r²SCAN run on bare bixbyite Y2O3(111), recoil ejection of O from the surface, kick 25° from the outward normal at a random open azimuth to the O atom, which has 3 O-Y bonds to the surface and is outermost, 1.94 nm² cell at 0 K finished: mean length of its O-Y bonds to the surface (before the kick) = 2.20 Å, Bader charge of the kicked O (before the kick) = -1.43 e, mean Bader charge of the Y bonded to it (before the kick) = 2.18 e